DFT results

compound, symmetry, functional, result
ZnMgSbI, P3m1, DFT (LDA), theoretical Eg 0.0 eV
TiSnSrBaO6, Pmmm, DFT-PBEsol, V/N 13 Å³ per atom